Calculated properties

With PBEsol, we obtain for ordered Hf0.5Zr0.5Se2 (I-4m2) (remark: doubtful) a Hill shear modulus of 34.84 GPa, a Young's modulus (Voigt–Reuss–Hill average) of 84.44 GPa, a stiffness matrix element C11 of 198.4 GPa, a stiffness matrix element C12 of 24.73 GPa, a stiffness matrix element C13 of 12.89 GPa and a stiffness matrix element C33 of 45.35 GPa.